Simulation summary

clean (111) surface of copper, reaction HfCl4 → HfCl3* + Cl* at a full inhibitor layer of imidazole (bound by imidazole → C3H3N2* + ½ H2; 6.1 per nm²), less one molecule per cell,, 1.48 nm² supercell / r2SCAN+rVV10 / Bader charge of the reacting Cu atom at the transition state: 0.05 e / Bader charge of the reacting Hf atom at the transition state: 2.26 e / Bader charge of the reacting Cl atom at the transition state: -0.68 e